{"compound": "MoW6Ta", "space_group": "P2/m, monoclinic", "system": "+1% biaxial strain in the (001) plane", "method": "PET-OMAD-S (machine-learned potential)", "energy relative to the unstrained cell [meV/atom]": 4.056, "mean in-plane stress, positive in tension [GPa]": 4.095}
{"compound": "NiCo3RuSi10", "space_group": "Imm2, orthorhombic", "system": "+3% biaxial strain in the (001) plane", "method": "r²SCAN", "remark": "doubtful", "energy relative to the unstrained cell [meV/atom]": 17.44}
{"compound": "SnMgCu2S4", "space_group": "I-4, tetragonal", "system": "+3% biaxial strain in the (001) plane", "method": "GGA-PBE", "energy relative to the unstrained cell [meV/atom]": 7.390, "mean in-plane stress, positive in tension [GPa]": 1.871}
{"compound": "Na2HCl", "space_group": "R-3m, rhombohedral", "system": "+3% biaxial strain in the (0001) plane, other dimensions held", "method": "GGA-PBEsol", "energy relative to the unstrained cell [meV/atom]": 5.124, "mean in-plane stress, positive in tension [GPa]": 1.499}